Formula  Space group  System  Theory  Remark  Result  experiment
theta-Al2O3  -  interstitial Al  r2SCAN with HSE06 band edges  further charges may be stable  transition level above valence band (+3/+1) 4.57 eV; transition level below conduction band (+3/+1) 1.99 eV  -
CaPdPt2O6  Cmmm  (001) face, outermost layer a half layer of Pt2O2, subsurface CaPdO4  DFT-r2SCAN  -  work function 6.17 eV  -
K2PtCl4  P4/mmm  migration of the Cl vacancy, ion charge: -1, path: the easiest  r2SCAN+rVV10 on a learned potential's paths  -  migration barrier 0.55 eV  -
m-HfO2  -  S–Ta complex (S(O)–Ta(Hf))  DFT-HSE06  some electrons of S_O–Ta_Hf(-2) may be the host's own; a level of S_O–Ta_Hf may be missing  binding energy (positive if they attract) (S_O(-1) + Ta_Hf(-1) → S_O–Ta_Hf(-2)) 0.63 eV  -
FeSeS  Pmn21  (001) surface, ending in S over Fe, from the bulk band edges  DFT-HSE06  -  ionization energy 6.43 eV  -
brookite TiO2  Pbca  (001) surface, ending in O over O and Ti  DFT-r2SCAN  -  surface energy 1.09 J/m2  TiO2 (brookite, Pbca): mean surface energy 1 J/m² (calorimetry)
CuAlxIn1−xS2 (x = 0.5)  I-42d  random solid solution  DFT-r2SCAN  -  formation energy -0.80 eV/atom  -
cubic spinel AgIn5S8  F-43m  interstitial In  DFT-HSE06  further charges may be stable  transition level above valence band (+3/+2) 0.85 eV; transition level below conduction band (+3/+2) 0.10 eV; transition level above valence band (+2/+1) 0.90 eV; transition level below conduction band (+2/+1) 0.05 eV; transition level above valence band (+1/0) 0.94 eV; transition level below conduction band (+1/0) 0.01 eV  -
trirutile-type NiSb2O6  -  (110) face, outermost layer 3 O, subsurface Ni2Sb4O6  r2SCAN+U  -  surface energy 1.42 J/m2  -
Ba3Ta2S7  Cmmm  -  r2SCAN+rVV10  -  nearest neighbours (Ta–S) 2.37 Å; nearest neighbours (Ba–S) 3.23 Å  -
LaPdSbO6  P312  Sb-on-Pd antisite  r2SCAN with HSE06 band edges  further charges may be stable  unpaired electrons (charge +1) 0.00; unpaired electrons (charge 0) 1  -
ZnBeSi2N4  I-4  (102) surface, ending in ZnBeSi2N3 over N, from the bulk band edges  DFT-r2SCAN  -  ionization energy 6.60 eV  -
Sr2P2S6  P21/c  hole self-trapping  DFT-r2SCAN  -  trapping energy 0.19 eV; level above valence band 0.82 eV; distortion energy 0.63 eV  -
VOCl  Pmmn  (001) face, outermost layer Cl, subsurface V, from the bulk band edges  DFT-HSE06  -  electron affinity 4.42 eV  -
Si3N4  -  Pd migration by the interstitial mechanism, β-phase, charge 0  CCSD(T) embedded in RPA+  this method missed its lab check  migration barrier (along [0 0 1]) 0.22 eV  -
L10 CoPt  P4/mmm  (100) surface, ending in half a plane of Co over Pt  DFT-r2SCAN  -  moment within spheres of topmost atoms (Co) 2.20 μB; moment within spheres of topmost atoms (Pt) 0.40 μB  -